Calculated properties

trigonal YAgTe2 (space group P-3m1) by PBEsol (remark: doubtful: the gap is so narrow that the bands may be inverted) → hole mass (harmonic mean over directions) 0.193 m_e
monoclinic Cs2ThPbS4 (space group P2/m) by r²SCAN+SOC (remark: doubtful) → hole mass (harmonic mean over directions) 0.590 m_e
tetragonal SrMg2P2 (space group I4/mmm) by TM → hole mass (harmonic mean over directions) 0.486 m_e
orthorhombic Mg2Zn3O5 (space group Imm2) by r2SCAN → hole mass (harmonic mean over directions) 1.239 m_e